DFT results

1. α-quartz silica, C(Si)-V(Si), charge 0, C1 symmetry, atom: the defect's O, with 2 O as neighbours: r2SCAN (remark: may depend on the cell's size and k-points) bond angle O-O-O 107 degrees